DFT results

An In atom (with a share of the trapped electrons; neighbours O at 2.15, 2.25, 2.31 and 2.47 Å; nearest metal In at 3.02 Å; 2.59 Å from the defect) at interstitial H (charge -1; as a hydroxyl; nearest metals Zn at 2.3 Å, In at 2.5 Å, In at 2.6 Å, In at 2.7 Å and In at 2.9 Å) in a-InGaZnO4 obtained at a quenching rate of 270 K ps⁻¹ was studied in HSE06 ΔSCF on r2SCAN geometries (remark: not checked against measurements; a learned potential made the glass; metals trap two of the electrons, and in HSE06 such forms are almost never as stable as charge +1; without the cell's charged background, about 0.2 eV higher per unit of positive charge), where its In 3d XPS binding energy shift vs. the mean over In atoms in the defect-free film equals -0.21 eV.